Computed values

Calculations on molybdenum substituting for gallium (MoGa) in gallium(III) nitride (charge +2, spin 1/2, about Cs symmetry, nucleus: Ga with 4 N at 1.92 to 2.03 Å, 3.22 Å from the atom with the most spin, mean of 2 alike) with DD-PBE0 on HSE06 geometries yield a quadrupole coupling eQVzz/h of ⁶⁹Ga of 29.0 MHz and a net spin on the atom (in its Voronoi cell) of 0.010 electrons.